Simulation summary

| compound | space group | case | theory | remark | result |
|---|---|---|---|---|---|
| Sn4NiPd2 | R-3m, #166 | (10-11) surface plane, film 14.4 angstroms in thickness | rMS-RPBEl | - | electronic density of states near the Fermi level (within about 0.2 eV) 0.456 states/eV per atom |
| ordered Ga0.7Al0.3 | C2/m, #12 | (100) surface plane, film 22.2 angstroms in thickness | DFT (PBEsol) | doubtful | electronic density of states near the Fermi level (within about 0.2 eV) 0.360 states/eV per atom |
| ZnCrTi2 | P4/mmm, #123 | (110) surface plane, film 4.3 angstroms in thickness | r2SCAN meta-GGA | - | electronic density of states near the Fermi level (within about 0.2 eV) 1.002 states/eV per atom |
| Cu4Mg2Ca | I4/mmm, #139 | (100) surface plane, film 6.6 angstroms in thickness | SG4 | doubtful | electronic density of states near the Fermi level (within about 0.2 eV) 0.504 states/eV per atom |
| InZnZr4 | C2/m, #12 | (110) surface plane, film 7.2 angstroms in thickness | DFT (PBEsol) | - | electronic density of states near the Fermi level (within about 0.2 eV) 0.953 states/eV per atom |
| Ni4Sc3Y | R-3m, #166 | - | DFT (PBEsol) | - | electronic density of states near the Fermi level (within about 0.2 eV) 0.665 states/eV per atom; modulus of rigidity (Hill average) 36.84 GPa; E_Hill 98.32 GPa; C11 171.6 GPa; C12 78.00 GPa; C13 87.22 GPa |
| MoCrAs2 | Pmc2_1, #26 | (110) surface plane, film 8.7 angstroms in thickness | r2SCAN meta-GGA | doubtful | electronic density of states near the Fermi level (within about 0.2 eV) 0.533 states/eV per atom; spin polarisation near the Fermi level 36.17 %; maximum local spin moment 2.678 μB |
| LaCo2Zn5 | Immm | (010) surface, 10.8 Å film | HSE12s | - | electronic density of states near the Fermi level (within about 0.2 eV) 0.408 states/eV per atom |